Calculated properties

## 3C-silicon carbide in #216, Cr atom occupying a Si lattice site, neutral, 2 unpaired electrons
HSE06 (partly with r²SCAN force constants) + T-matrix results
remark: not checked against measurements; leaves out scattering by the defect's spin or reorientation; from a small supercell, whose images affect the defect strongly
lowest-lying phonon scattering resonance frequency, phase-shift derived, sharp or broad: 7.0 THz